{"compound": "Ta4CN3", "space_group": "P-6m2", "system": "(11-20) surface, 5.9 Å film", "method": "DFT (PBEsol)", "E_surf [J/m^2]": 3.3}
{"compound": "(100) tetragonal NaAg2AsO4 surface", "space_group": "I-42m", "system": "4.9 Å thick film", "method": "HSE06 hybrid DFT", "E_surf [J/m^2]": 0.6}
{"compound": "(100) orthorhombic BaMg2O3 surface", "space_group": "Immm", "system": "5.3 Å thick film", "method": "DFT (PBEsol)", "E_surf [J/m^2]": 1.4}
{"compound": "(110) tetragonal TiPtAu surface", "space_group": "P4/nmm", "system": "9.5 Å thick film", "method": "r2SCAN+rVV10", "E_surf [J/m^2]": 1.9}
{"compound": "(10-10) hexagonal ZrIrAs surface", "space_group": "P-62m", "system": "22.7 Å thick film", "method": "SCAN+rVV10", "remark": "doubtful: it includes the strain energy of another functional's geometry", "E_surf [J/m^2]": 2.1}
{"compound": "ZrTiAs2", "space_group": "P-3m1", "system": "(11-20) surface, 3.7 Å film", "method": "HSE06 hybrid DFT", "remark": "doubtful: it includes the strain energy of another functional's geometry", "E_surf [J/m^2]": 1.1}
{"compound": "NiSi", "space_group": "P4/mmm", "system": "(110) surface, 9.2 Å film", "method": "PET-OMat-S (machine-learned potential)", "E_surf [J/m^2]": 1.0}
{"compound": "Zn2SnO4", "space_group": "Cmmm", "system": "(110) surface, 9.6 Å film", "method": "DFT-LDA", "E_surf [J/m^2]": 0.8}
{"compound": "(11-20) hexagonal Zr2TiNbN4 surface", "space_group": "P-6m2", "system": "4.6 Å thick film", "method": "HSE06 hybrid DFT", "remark": "doubtful: it includes the strain energy of another functional's geometry", "E_surf [J/m^2]": 2.5}
{"compound": "(001) orthorhombic Zr2MoGe6 surface", "space_group": "C222", "system": "20.6 Å thick film", "method": "DFT-LDA", "remark": "doubtful: it includes the strain energy of another functional's geometry", "E_surf [J/m^2]": 1.7}
{"compound": "FeSi", "space_group": "Pm-3m", "system": "(110) surface, 5.8 Å film", "method": "WC", "remark": "doubtful: it includes the strain energy of another functional's geometry", "E_surf [J/m^2]": 2.1}
{"compound": "Ca2Rh", "space_group": "I4/mcm", "system": "(101) surface, 11.5 Å film", "method": "TM", "remark": "doubtful: it includes the strain energy of another functional's geometry", "E_surf [J/m^2]": 0.9}
{"compound": "BaCuBiSe3", "space_group": "P21/m", "system": "(010) surface, 4.2 Å film", "method": "HSE06 hybrid DFT", "E_surf [J/m^2]": 0.3}
{"compound": "(001) monoclinic TaRh surface", "space_group": "P2/m", "system": "4.5 Å thick film", "method": "TM", "remark": "doubtful: it includes the strain energy of another functional's geometry", "E_surf [J/m^2]": 2.6}
{"compound": "(100) tetragonal LaPdAgSn2 surface", "space_group": "P4/nmm", "system": "6.8 Å thick film", "method": "DFT (PBEsol)", "E_surf [J/m^2]": 1.1}
{"compound": "(11-20) double perovskite La2FeCoO6 surface", "space_group": "R-3", "system": "10.9 Å thick film", "method": "DFT (PBEsol)", "E_surf [J/m^2]": 1.1}